InGaZnO4 quenched into the amorphous state at 270 K ps⁻¹, O atom (bonded to 1 In and 2 Ga; 2.92 Å from the defect) at interstitial H (charge -1; as H on metal; nearest metals Ga at 1.7 Å, In at 2.3 Å, Ga at 2.5 Å, Ga at 2.6 Å and Zn at 3.1 Å) by HSE06 on r2SCAN geometries (remark: such values missed their lab check; a learned potential made the glass; usually not the lowest form at this charge) => nuclear quadrupole coupling constant C_Q of ¹⁷O 3.54 MHz
Si28B24N54C8H10 model of amorphous SiBCN with 8 at.% hydrogen, reaction Si-C + HF → Si-F + H-C of one molecule with one Si-C bond, at one 1.98 Å Si–C linkage selected for a low-energy saddle point, target Si bonded to 3 N and 1 C, leaving C to 1 B and 3 Si, with Si–C–X angles of 97°, 102° and 136° by r2SCAN on r2SCAN+rVV10 geometries (remark: the same calculation in r2SCAN+rVV10 missed its lab check on reaction energies; the glass is a bond-switching model; other bonds change too; this glass's gap and easiest reactions may be those of defects; the molecule splits at another bond first) => ΔE_rxn (vs. free molecule + empty glass, negative = favourable) 1.25 eV